Simulation summary

Task: estimate the PBEsol+DMFT at 600 K with a fixed double counting, paramagnetic result for tetragonal Cr5CoGa3 (space group #107) (double counting: fixed, bands: pbesol, kelvin: 600).
Answer: band gap of the paramagnetic state from DMFT 0.0 eV, mass enhancement m*/m from DFT+DMFT 2.48, DMFT Sommerfeld coefficient per mole of formula units 81.3 mJ/(mol K²), DMFT persistent local moment 1.73 μ_B and instantaneous local moment from dynamical mean-field theory 2.68 μ_B